DFT results

Pb3Zr2SnO9 in Pm was studied in rSCAN, where its formation energy equals -2.4 eV per atom.

Al6N5Sb in P3m1 was studied in LDA (remark: doubtful: it includes the strain energy of another functional's geometry), where its formation energy equals -1.3 eV per atom.

Within PBEsol, tetragonal TiHfCN in No. 123 is found to have a formation energy of -1.4 eV per atom.

Within PBEsol, orthorhombic CoPd$_{2}$Si$_{6}$ in No. 71 is found to have a formation energy of -0.4 eV per atom.

Within r2SCAN, MoC2 in P6222 is found to have a formation energy of 1.2 eV per atom.

monoclinic SnGeSi$_{4}$N$_{8}$ in No. 6 was studied in PBE (remark: doubtful), where its formation energy equals -0.5 eV per atom.

Within PBEsol, InSc3O6 in R-3 is found to have a formation energy of -3.1 eV per atom.

Within PBE, monoclinic VSiC$_{2}$ in No. 6 is found to have a formation energy of 0.1 eV per atom.